Within HSE, a C-on-O substitution (C_O) in beta-gallium oxide in C2/m (charge -1, spin 1/2, on the O site with 3 Ga at a mean 1.87 Å, about Cs symmetry, nucleus: Ga with 1 C at 1.87 Å and 3 O at 1.87 to 1.91 Å, 1.87 Å from the atom with the most spin, mean of 2 alike) (remark: the isotropic part lacks core polarization) is found to have a gallium-69 hyperfine parameter along the principal axis of weakest coupling of -173 MHz, an intermediate-magnitude principal value of the ⁶⁹Ga hyperfine tensor of -192 MHz and a principal value of A(⁶⁹Ga) with the greatest magnitude of -197 MHz. Within HSE, the Li-Fe pair (Li_i–Fe_Ga) in wurtzite gallium nitride (charge +1, spin 5/2, about Cs symmetry, nucleus: Ga with 4 N at 1.94 to 1.95 Å, 3.19 Å from the atom with the most spin) (remark: the isotropic part lacks core polarization) is found to have a gallium-69 hyperfine parameter along the principal axis of weakest coupling of 3.39 MHz, an intermediate-magnitude principal value of the ⁶⁹Ga hyperfine tensor of 4.11 MHz and a principal value of A(⁶⁹Ga) with the greatest magnitude of 6.98 MHz. Within HSE, the S-N pair (S_P–N_P) in 3C-gallium phosphide (charge 0, spin 1/2, about Cs symmetry, nucleus: Ga with 3 P at 2.34 to 2.35 Å and 1 S at 2.40 Å, 4.31 Å from the atom with the most spin) (remark: this charge is never the stable one; the isotropic part lacks core polarization) is found to have a gallium-69 hyperfine parameter along the principal axis of weakest coupling of 187 MHz, an intermediate-magnitude principal value of the ⁶⁹Ga hyperfine tensor of 189 MHz and a principal value of A(⁶⁹Ga) with the greatest magnitude of 211 MHz. Within HSE, a Ti interstitial (Ti_i) in zinc-blende gallium arsenide in F-43m (charge +2, spin 1, about C3v symmetry, nucleus: Ga with 4 As at 2.38 to 2.56 Å and 1 Ti at 2.66 Å, 2.66 Å from the atom with the most spin, mean of 3 alike) (remark: the isotropic part lacks core polarization) is found to have a gallium-69 hyperfine parameter along the principal axis of weakest coupling of -31.8 MHz, an intermediate-magnitude principal value of the ⁶⁹Ga hyperfine tensor of -41.5 MHz and a principal value of A(⁶⁹Ga) with the greatest magnitude of -41.9 MHz.